Simulation summary

WGa3N5 (space group R3m, #160) by DFT-r2SCAN -> formation energy -0.38 eV/atom
CoN (space group F-43m) by DFT-r2SCAN -> bulk modulus 198 GPa
Ge2MoO7 (space group I2_12_12_1, #24) by DFT-r2SCAN -> volume 15.3 Å³/atom
MgF2 (space group Pn-3m) by diffusion Monte Carlo on cohesion (with LDA's fixed nodes) -> cohesive energy by diffusion Monte Carlo 4.72 eV per atom [expt.: MgF2 (P42/mnm): cohesive energy 4.8686 eV per atom (single crystal, atomization enthalpy at 298.15 K)]